{"compound": "Na7LiB4O10", "space_group": "P1", "method": "MACE-MPA-0 (machine-learned potential)", "cell volume per atom [Å^3/atom]": 11.7}